| compound | space group | theory | result |
|---|---|---|---|
| La2Ru2Ge2C | C2/m | r²SCAN | average Bader charge of La 1.55 e; average Bader charge of Ru -0.41 e; average Bader charge of Ge -0.59 e; average Bader charge of C -1.11 e |
| Ni1 Pt2 Sc1 | P4/mmm | r²SCAN | total DOS at the Fermi energy calculated with SOC 0.49 per eV per atom; atomisation energy per atom including spin-orbit effects 5.63 eV per atom |
| Ga8 In1 Mg2 | P4/mmm | r²SCAN | main component Vzz of the EFG tensor at Mg 0.02 ×10²¹ V/m²; main component Vzz of the EFG tensor at In -4.64 ×10²¹ V/m²; electric field gradient asymmetry η at the indium nucleus 0.00; size of the In NMR quadrupolar coupling CQ 86.5 MHz; highest In NQR frequency 14.4 MHz |
| Sc4NiRu | P4/mmm | r²SCAN | volume scaling exponent of the magnetic moment 3.52; incompressibility K 78.8 GPa |
| Ba10Sb4O3 | I4/mmm | r²SCAN+rVV10 | N_5d(EF) of Ba in states/(eV·Ba atom) 0.64; N_5s(EF) of Sb in states/(eV·Sb atom) 0.004; N_5p(EF) of Sb in states/(eV·Sb atom) 0.079; N_2p(EF) of O in states/(eV·O atom) 0.011 |
| Cl6 Cr1 Cs1 Cu1 | C2 | HSE06 | calculated lowest direct bandgap 2.90 eV |
| Co1 La2 P1 | Amm2 | r²SCAN | main component Vzz of the EFG tensor at Co 2.41 ×10²¹ V/m²; electric field gradient asymmetry η at the cobalt nucleus 0.18; size of the Co NMR quadrupolar coupling CQ 24.5 MHz; highest Co NQR frequency 5.23 MHz; main component Vzz of the EFG tensor at P -2.37 ×10²¹ V/m²; electric field gradient asymmetry η at the phosphorus nucleus 0.07 |
| Cr1 Rh4 Ru1 | C2/m | r²SCAN | size of the Ru NMR quadrupolar coupling CQ 26.1 MHz; highest Ru NQR frequency 7.83 MHz |